Computed values

## low-density a-InGaZnO4 model with ρ = 5.24 g·cm⁻³, Zn atom (bonded to 4 O and 1 H; to 5 O without the defect; 2.17 Å from the defect) at an O vacancy holding one H (charge +1; as H on metal; the missing O was bonded to 2 In and 2 Zn; nearest metals In at 2.2 Å, Zn at 2.3 Å, Zn at 3.2 Å, In at 3.3 Å and Ga at 3.5 Å)
LAK on r2SCAN geometries results
remark: such values missed their lab check; a learned potential made the glass; includes a lasting rearrangement of the glass
⁶⁷Zn quadrupolar coupling constant C_Q: -38.6 MHz